Simulation summary

Crystal, Space group, Case, Functional, Remark, Result
MnCd₂, "P4/mmm, no. 123", on the lattice of MnAl2, GGA-PBEsol, -, "average distance from each atom to its closest neighbor 2.484 Å; ⟨dNN⟩ (Cd site, 10-fold coordination) 2.712 Å"
ordered ZnPbAs₁.₅P₀.₅, "C2, no. 5", -, GGA-PBEsol, -, E_form 0.01 eV atom⁻¹
CI₃F₃Ge, "C2/m, no. 12", on the lattice of CI3F3Si, rVV10, -, calculated Eg 1.46 eV
Rb₅AgO₂Te, "P4/mmm, no. 123", -, MACE-MPA-0 (machine-learned potential), without LO-TO splitting, highest optical phonon frequency at Γ 504 1/cm
TiWPt₂Al₄, "Pmm2, no. 25", -, EAM (force field), -, V/N 16.3 A^3/atom
BaVO₂H, "P4/mmm, no. 123", -, GAM, -, N(E) within ~0.4 eV of EF 0.512 states/eV per atom; largest on-site spin moment 1.717 μ_B
Ta₅WCo₄, "P4/mmm, no. 123", -, AM05, doubtful, N(E) within ~0.2 eV of EF 1.097 states/eV per atom
La₂Pt₄InSn₃, "P4̄m2, no. 115", -, GGA-PBEsol, -, calculated Eg 0.00 eV